| crystal | space group | system | method | theoretical electronic band gap [eV] |
|---|---|---|---|---|
| Mg2Cd3Se5 | I-4m2 | +0.5% biaxial strain in the (001) plane | PBEsol+D3 | 1.41 |
| Rh4Y3La | Cm, no. 8 | - | HSE12+SOC | 0.00 |